{"formula": "Sc₂Te₂ClBr", "sg": "Cm", "xc": "vdW-DF-cx", "direction-averaged hole mass mh (harmonic mean) [m_e]": 0.759}
{"formula": "Ag₂MgSiO₄", "sg": "I-4", "case": "pressure: 2 GPa", "xc": "r2SCAN", "theoretical energy band gap [eV]": 1.16}
{"formula": "zinc pyroarsenate (Zn₂As₂O₇)", "sg": "P-1", "xc": "PBEsol", "optical constant k at λ = 193 nm": 0.518}
{"formula": "barium bismuth oxide Ba₃Bi₂O₇", "sg": "I4/mmm", "case": "+1% equibiaxial strain in (001)", "xc": "r2SCAN", "D(E) averaged from about 0.4 eV below to about 0.4 eV above EF [states/eV per atom]": 0.135, "E_strain [meV/atom]": 2.017, "average in-plane normal stress (+ tensile, − compressive) [GPa]": 1.914}
{"formula": "Ba-Ca-Rh-Cu compound BaCa₃Rh₆Cu₂", "sg": "R3m", "xc": "PBEsol", "volume per atom [Å^3/atom]": 17.5}
{"formula": "zinc aluminum oxide Zn₃Al₂O₆", "sg": "R3m", "xc": "rigid-ion Morse (force field)", "remark": "without LO-TO splitting", "highest phonon wavenumber at q = 0 (without LO–TO splitting) [1/cm]": 816}
{"formula": "sodium lead manganese hydride NaPbMnH₆", "sg": "F-43m", "xc": "MACE-MPA-0 (machine-learned potential)", "volume per atom [Å^3/atom]": 10.8}
{"formula": "L10-ordered MnGa", "case": "[110] axis strained uniaxially by +2%", "xc": "PBEsol", "remark": "not the ground state", "D(E) averaged from about 0.4 eV below to about 0.4 eV above EF [states/eV per atom]": 1.285, "largest atomic spin magnetic moment [μB]": 2.208, "E_strain [meV/atom]": -5.815, "uniaxial stress σ (positive in tension) [GPa]": -0.595}
{"formula": "Cu2Al3", "sg": "I4/mmm", "xc": "PET-OMat-S (machine-learned potential)", "volume per atom [Å^3/atom]": 14.1}
{"formula": "Ta-Nb-Mo-W compound TaNb₂MoW₁₂", "sg": "Fmmm", "case": "pressure: 12 GPa", "xc": "PET-MAD-S 1.6 (machine-learned potential)", "volume per atom [Å^3/atom]": 15.5}
{"formula": "Cs2SnBrCl3I2", "sg": "Cm", "xc": "r2SCAN", "theoretical energy band gap [eV]": 1.41}
{"formula": "CaLa3Pd2Si2", "sg": "P1", "xc": "HSE06", "remark": "doubtful: it includes the strain energy of another functional's geometry", "ΔHf [eV per atom]": -0.82}
{"formula": "KNaLiAg₃P₂", "sg": "R3m", "xc": "SOGGA11-X", "remark": "doubtful", "reflectivity at 589 nm [%]": 24.18, "optical constant k at λ = 589 nm": 0.000}
{"formula": "nickel gold antimonide Ni₉AuSb₂", "sg": "P4/mmm", "xc": "SevenNet-l3i5 (machine-learned potential)", "elastic tensor component C44 [GPa]": 71.28, "Poisson's ratio (Voigt–Reuss–Hill average)": 0.350, "polycrystalline longitudinal sound velocity [km s⁻¹]": 4.863, "transverse wave speed cT in a polycrystalline solid [km s⁻¹]": 2.337, "Debye temperature ΘD from the average sound velocity [K]": 334.4}
{"formula": "chromium molybdenum carbide CrMo₂C₂", "sg": "R-3m", "xc": "r2SCAN+rVV10", "magnetic moment [μB/atom]": 0.40}
{"formula": "titanium cobalt nickel silicide Ti₄CoNi₃Si₄", "sg": "Pm", "case": "[010] axis strained uniaxially by -1.5%", "xc": "PBEsol", "volume per atom [Å^3/atom]": 12.7}